DFT results

GaCuInO4 [R3m], at 7.5 GPa / LDA / DOS near E_F (about ±0.2 eV): 0.227 states/eV per atom / electron spin polarization in an energy window around E_F: -96.06 % / largest single-site spin moment (m_max): 0.598 μ_B